{"compound": "a free-standing (011) film of 8 cation layers cut from polar orthorhombic (Pca21) ZrO2", "system": "polar axis c, with 1 × (F⁻ added on the positive face and H⁺ added on the negative face) per 38 Å² cell", "method": "PBEsol on r2SCAN+rVV10 geometries", "remark": "not checked against measurements; sensitive to the arrangement of H", "vacuum level at the polarization's positive face minus that at its negative face [eV]": 2.23}
{"compound": "monoclinic (P21/c) ZrO2 with La on 12.5% of the cation sites and F on 6.25% of the anion sites", "system": "stress-free, one quasi-random Zr28La4O60F4 cell", "method": "r2SCAN+rVV10", "remark": "not checked against measurements", "mean optical permittivity": 4.66}